Calculated properties

[transition-state theory with Eckart tunneling on ωB97M-V//ωB97X-D3(BJ)] gas-phase abstraction Cu(P(CH3)3)Cp + H → Cu(P(CH2)(CH3)2)Cp + H2 (remark: not checked against measurements): common logarithm of the limiting high-pressure reaction probability per collision at 100 °C = -6.8, common logarithm of the limiting high-pressure reaction probability per collision at 200 °C = -5.9, common logarithm of the limiting high-pressure reaction probability per collision at 300 °C = -5.2, common logarithm of the limiting high-pressure reaction probability per collision at 400 °C = -4.7
[r²SCAN + T-matrix and Boltzmann transport] B1 magnesia, Al_i, q = +1, defect density 1×10²⁰ cm⁻³, RTA at 300 K, without phonon-carrier scattering (remark: this method missed its lab check on dopants that give free carriers; the defect's scattering is probably a little low): upper cutoff frequency for 50% of the cumulative phonon thermal conductivity = 5.4 THz, phonon mean free path (MFP) at which cumulative κ reaches 50% of the total = 19 nm
[HSE06 hybrid DFT] θ-Al2O3 [C2/m], F on O's site next to interstitial H, charge +1, spin 1/2, on the O site with 3 Al at a mean 1.83 Å, about C1 symmetry, nucleus: O with 4 Al at 1.82 to 2.02 Å, 2.3 Å from the atom with the most spin (remark: this charge is never the stable one): ¹⁷O hyperfine coupling (A_xx + A_yy + A_zz)/3 = -16.5 MHz, axial component of the ¹⁷O hyperfine tensor, (A∥ − A_iso)/2 = -3.88 MHz, ¹⁷O nuclear quadrupole coupling e²Qq/h = -1.07 MHz, η_Q = 0.12, site spin magnetisation (Voronoi-cell integration) = 0.021 electrons, net s-electron spin within the atom's projector augmented-wave sphere = 0.002 electrons
[HSE06 hybrid DFT] 4H-carborundum [P6_3mc, #186], N_C-As_Si, most favourable atomic arrangement for each defect charge (remark: not checked against measurements): E(+/0) - E_VBM = 1.78 eV, pressure dependence of the (+1/0) level above E_V, d(E_T − E_V)/dP = 14 meV/GPa, rate of change with pressure of E_C − E_T for the (+1/0) level = -12 meV/GPa
[r²SCAN with half a core hole] amorphous Ga-Zn oxide (Ga:Zn = 1:1), O atom (of a hydroxyl; neighbours Ga at 1.89 Å (which has 4 O), Ga at 2.15 Å (5 O); H at 0.999 Å; 1.0 Å from the defect) at interstitial H (charge +1; as a hydroxyl; nearest metals Ga at 2.4 Å, Zn at 2.6 Å, Zn at 2.6 Å, Ga at 2.6 Å and Zn at 2.7 Å), 1 eV broadening, energy scale calibrated to ZnO's measured peak (remark: such values missed their lab check; a learned potential made the glass): O K-edge absorption onset at a cross section of 0.25 Mb = 533.19 eV, normalized first moment of the O K-edge XAS spectrum over 528–548 eV = 540.31 eV, X-ray absorption peak energy E_p (O K edge, 1st of 2 peaks) = 536.3 eV, E_peak (O K-edge XAS, 2nd of 2 peaks) = 540.9 eV
[r²SCAN + T-matrix and Boltzmann transport] ZnTe [F-43m], Ge on Zn's site, neutral, 1e20 defects/cm³ (remark: this method missed its lab check): mean phonon-defect scattering rate at 0.5 THz (mass perturbation only) = 0.00031 ns⁻¹, mean phonon-defect scattering rate at 1 THz (mass perturbation only) = 0.0092 ns⁻¹, mean phonon-defect scattering rate at 1.5 THz (mass perturbation only) = 0.16 ns⁻¹, mean phonon-defect scattering rate at 2 THz (mass perturbation only) = 0.28 ns⁻¹
[RPBE//rev-vdW-DF2] Cl loss from adsorbed Al(CH3)2Cl to give Al(CH3)2* and Cl* on the Al/Sc termination of Al3Sc(111) after preadsorption of 8.6 CH3/nm², supercell area of 1.16 nm²: energy of the activated complex relative to the reactant in the gas phase = 2.24 eV
[r²SCAN+rVV10] a shorted capacitor of polar (Pca21) Hf0.5Zr0.5O2 (001) between Mo(110) electrodes, 8 cation planes thick, ordered alloy, bcc Mo strained to fit the film, abrupt single-domain model, polarization counted from cubic fluorite, with Ru in place of the metal of the electrode's first plane at its top interface, polarized away from the top interface, planes counted from the interface that the polarization points away from (remark: not checked against measurements): mean net Bader charge on the cations of cation layer 1 = 2.54 e, mean net Bader charge on the cations of cation layer 2 = 2.67 e, mean net Bader charge on the cations of cation layer 3 = 2.67 e, mean net Bader charge on the cations of cation layer 4 = 2.67 e, mean net Bader charge on the cations of cation layer 5 = 2.67 e, mean net Bader charge on the cations of cation layer 6 = 2.67 e
[r²SCAN+rVV10] hydroxylated (101) face of α-cristobalite SiO2 with 4.9 OH nm⁻² present as single silanols, gain peak (mostly the C-H stretch of CH bonded to two C and Hf) in the infrared difference spectrum (after less before, reacting groups only, field normal to the surface, 20 cm-1 line width) of the step O-Hf(C5H5)2Cl* + H2O → O-Hf(C5H5)2(OH)* + HCl (earlier: HfCp2Cl2 binds at O-H and loses Cl as HCl), 1.6 nm² surface cell (remark: not checked against measurements; the product may have lower forms): IR band strength gained per cell, quoted for a single line with the same peak height = 180 km/mol
[DD-RSH-CAM + a hydrogenic model with r²SCAN's band mass] GaAl3P4 [P-43m, #215], Si_Al, ordered phase of the alloy (remark: this method missed its lab check): E(+/0) - E_VBM = 2.31 eV, E_CBM - E(+/0) = 0.15 eV
[r²SCAN+rVV10] Nb_3 on clean Si(100)-p(2×2) with buckled dimers, most stable configuration found, no reaction with the surface (remark: this method missed its lab check; may include a change of the surface itself; an atom lies within the surface; a much lower form may have been missed; rests on an intact structure that is metastable against reacting with the surface; the flat form isn't level): E_form per atom (vs. bulk metal) = 0.82 eV, energy released per atom on forming the adsorbed cluster from free gas-phase atoms (positive if exothermic) = 5.94 eV
[HSE06 hybrid DFT] W_Ga near the a-HfO2/a-InGa3Zn2O8 interface, a-InGa3Zn2O8 side, 0.9 Å from interface 2, site with 4 O nearest neighbors (remark: one site in one model): net spin moment of the cell at charge +2 = 1 μ_B, shortest interatomic distance from the W atom to a bonded neighbour, O, charge state +2 = 1.763 Å, partial charge of the tungsten atom from intrinsic atomic orbitals, charge state +2 = 1.84 e, Hirshfeld spin population of the most spin-polarized atom, W, charge state +2 = 0.75 μ_B